Computed values

AlN(10-10), with one NH2 on each top Al and one H on each top N, band of the Al-N stretch of NH2 bonded to Al (mixed with the motion of the slab's own bonds; one mode per cell) at the reacting site after the step N-H* + Hf(NEtMe)4 → N-Hf(NEtMe)3* + HNEtMe, 0.9 nm² cell
functional: rev-vdW-DF2
remark: the product may have lower forms
mean length of the stretching bonds: 1.839 Å

Ta at the Cu(111)/TiN(111) coincidence interface with N-terminated TiN, areal solute density 1/0.66 nm⁻², commensurate 4:3 surface cells, θ = 30°, ε(TiN) = -2.4%, -2.4%
functional: DFT-r2SCAN
remark: not checked against measurements; an idealized interface, with no sites tried inside the TiN; the two sides sheared, so it depends on the coverage
free-surface segregation energy from a substitutional site in bulk Cu (negative if bound) (solute on the Cu fracture surface): 0.00 eV